Q: What does r²SCAN linear response, mean field give for MnCoSi (P-62m) (transition: Curie)?
A: The linear-response mean-field estimate of the Curie point is 1523 K.

Q: What does r²SCAN linear response, mean field give for Sr2CrRuO6 (R-3) (transition: Curie)?
A: The linear-response mean-field estimate of the Curie point is 795 K.

Task: estimate the PBE linear response, mean field result for CuMnSe2 (Pna21) (transition: Curie).
Answer: linear-response mean-field estimate of the Curie point 317 K

Task: estimate the r²SCAN linear response, mean field result for Fe7Ni (Im-3m) (transition: Curie).
Answer: linear-response mean-field estimate of the Curie point 2313 K

Q: What does PBE linear response, mean field give for the Mg-Mn-Hg compound MgMnHg$_2$ (Fm-3m) (transition: Curie)?
A: The linear-response mean-field estimate of the Curie point is 445 K.

Task: estimate the r²SCAN linear response result for the Mn-Co-Pt-Al compound MnCoPtAl (F-43m) (transition: Curie).
Answer: linear-response mean-field estimate of the Curie point 1389 K, Weiss constant θ from linear-response J$_{ij}$ 1183 K, energy width of the spin-wave dispersion from a linear-response (LR) calculation 560 meV and linear-response spin-wave stiffness constant 590 meV Å²

Q: What does r²SCAN linear response give for the lithium manganese silver phosphide Li$_2$MnAgP$_2$ (I-42d) (transition: Curie)?
A: The linear-response mean-field estimate of the Curie point is 573 K, the Weiss constant θ from linear-response J$_{ij}$ is 573 K and the energy width of the spin-wave dispersion from a linear-response (LR) calculation is 115 meV.

Q: What does PBE linear response, mean field give for the Sc-Hf-Fe compound ScHfFe$_4$ (F-43m) (transition: Curie)?
A: The linear-response mean-field estimate of the Curie point is 1143 K.

Task: estimate the PBE linear response, mean field result for the Mn-Co-Rh compound Mn$_2$CoRh (Fm-3m) (transition: Curie).
Answer: linear-response mean-field estimate of the Curie point 727 K

Task: estimate the r²SCAN linear response result for the cesium iron oxide CsFeO$_2$ (Cc) (transition: Curie).
Answer: linear-response mean-field estimate of the Curie point 1634 K, Weiss constant θ from linear-response J$_{ij}$ -1556 K and energy width of the spin-wave dispersion from a linear-response (LR) calculation 187 meV

Task: estimate the r²SCAN linear response, mean field result for the Li-Mn-Au-Al compound LiMnAuAl (F-43m) (transition: Curie).
Answer: linear-response mean-field estimate of the Curie point 1357 K

Q: What does r²SCAN+U linear response give for the iron molybdenum chloride FeMoCl$_6$ (R3) (transition: Curie)?
A: The linear-response mean-field estimate of the Curie point is 455 K, the Weiss constant θ from linear-response J$_{ij}$ is -436 K and the energy width of the spin-wave dispersion from a linear-response (LR) calculation is 74 meV.

Q: What does r²SCAN linear response, mean field give for LiMn3Fe2S6 (C2) (transition: Curie)?
A: The linear-response mean-field estimate of the Curie point is 742 K.

Task: estimate the PBE linear response, mean field result for the V-Fe compound VFe$_2$ (I4/mmm) (transition: Curie).
Answer: linear-response mean-field estimate of the Curie point 1735 K

Q: What does r²SCAN linear response give for CaCo3V4O12 (R-3)?
A: The linear-response mean-field estimate of the Curie point is 300 K.

Task: estimate the r²SCAN linear response, mean field result for the vanadium technetium fluoride VTcF$_6$ (R-3) (transition: Curie).
Answer: linear-response mean-field estimate of the Curie point 392 K

Q: What does PBE linear response, mean field give for Ba$_6$Fe$_3$Ge$_5$Te$_5$ (R-3m) (transition: Curie)?
A: The linear-response mean-field estimate of the Curie point is 1097 K.

Q: What does r²SCAN linear response, mean field give for the nickel cobalt selenide NiCoSe$_2$ (P-3m1) (transition: Curie)?
A: The linear-response mean-field estimate of the Curie point is 249 K.

Q: What does r²SCAN linear response give for α-MnAs (P6$_3$/mmc) (transition: Curie)?
A: The linear-response mean-field estimate of the Curie point is 783 K, the Weiss constant θ from linear-response J$_{ij}$ is 783 K, the energy width of the spin-wave dispersion from a linear-response (LR) calculation is 151 meV and the linear-response spin-wave stiffness constant is 582 meV Å².
In the lab, it shows a Curie-Weiss temperature of 283 K (NiAs type).

Q: What does r²SCAN linear response, mean field give for the cesium cobalt iron oxide CsCoFeO$_4$ (I-4) (transition: Curie)?
A: The linear-response mean-field estimate of the Curie point is 2413 K.

Task: estimate the PBE linear response, mean field result for the Fe-Co compound Fe$_3$Co$_2$ (R-3m) (transition: Curie).
Answer: linear-response mean-field estimate of the Curie point 2374 K

Q: What does r²SCAN+U linear response give for the chromium tantalum oxide Cr$_2$TaO$_6$ (P2$_1$) (transition: Curie)?
A: The linear-response mean-field estimate of the Curie point is 613 K, the Weiss constant θ from linear-response J$_{ij}$ is 600 K and the energy width of the spin-wave dispersion from a linear-response (LR) calculation is 214 meV.

Task: estimate the r²SCAN linear response result for Fe3Pt (R-3m) (transition: Curie).
Answer: linear-response mean-field estimate of the Curie point 2014 K, Weiss constant θ from linear-response J$_{ij}$ 2014 K and energy width of the spin-wave dispersion from a linear-response (LR) calculation 677 meV

Q: What does PBE linear response, mean field give for the Fe-Sn compound Fe$_7$Sn (Im-3m) (transition: Curie)?
A: The linear-response mean-field estimate of the Curie point is 1631 K.

Task: estimate the PBE linear response, mean field result for the Fe-Pt compound Fe$_7$Pt (Im-3m) (transition: Curie).
Answer: linear-response mean-field estimate of the Curie point 1695 K

Task: estimate the LDA linear response, mean field result for YFe4Co8 (I4/mmm) (transition: Curie).
Answer: linear-response mean-field estimate of the Curie point 1654 K

Task: estimate the PBE linear response, mean field result for beta-MnB (transition: Curie).
Answer: linear-response mean-field estimate of the Curie point 1199 K

Task: estimate the r²SCAN linear response, mean field result for the Y-Fe-Co compound YFe$_2$Co$_3$ (P6/mmm) (transition: Curie).
Answer: linear-response mean-field estimate of the Curie point 2575 K

Q: What does r²SCAN linear response give for L21 Co$_2$HfSn (transition: Curie)?
A: The linear-response mean-field estimate of the Curie point is 840 K, the Weiss constant θ from linear-response J$_{ij}$ is 840 K, the energy width of the spin-wave dispersion from a linear-response (LR) calculation is 1007 meV and the linear-response spin-wave stiffness constant is 790 meV Å².
As measured, it has a Curie-Weiss temperature of 420 K (L2_1).

Q: What does r²SCAN linear response, mean field give for Mn2Se2S (C2/m) (transition: Curie)?
A: The linear-response mean-field estimate of the Curie point is 610 K.

Q: What does PBE linear response, mean field give for C14 FeBe$_2$ (P6$_3$/mmc) (transition: Curie)?
A: The linear-response mean-field estimate of the Curie point is 1418 K.

Q: What does PBE linear response, mean field give for alpha-Co (P6$_3$/mmc) (transition: Curie)?
A: The linear-response mean-field estimate of the Curie point is 1899 K.